Computed values

freestanding ZrO2 membrane with (101) faces and 3 cation layers, derived from the polar oIII polymorph (Pca2_1), polar axis c, bare, faces named by its polarization as cut by r²SCAN+rVV10 (remark: this method missed its lab check; the film left that phase as it relaxed, and what it became depends on the search) -> change from the bulk in the spacing between cation layers 1 and 2 (counted from the polarization's positive face) -8.8 %, change from the bulk in the spacing between cation layers 2 and 3 (counted from the polarization's positive face) -8.8 %